{"compound": "PdCo₂B", "space_group": "Pnma", "method": "PBEsol", "E_form [eV atom⁻¹]": -0.16}
{"compound": "BaSnSe₂Te", "system": "sheet", "method": "rev-vdW-DF2", "density of states N(E) averaged over approximately EF ± 0.2 eV [states/eV per atom]": 1.226}